crystal; space group; system; functional; remark; maximum zone-center phonon frequency (no LO-TO splitting) [cm^-1]
tetragonal ordered Mg0.5Cd0.25Zn0.25O; P-4m2; -; DFT-PBEsol; without LO-TO splitting; 604
monoclinic MoW2S6; Cm; -; rVV10; without LO-TO splitting; 427
cubic TiCu3LiTe4; P-43m; -; rev-vdW-DF2; without LO-TO splitting; 323
tetragonal ordered Ga0.5Al0.5N; P4/nmm; shear strain of +4.5% between the [110] and [001] directions; DFT-r2SCAN; without LO-TO splitting; 753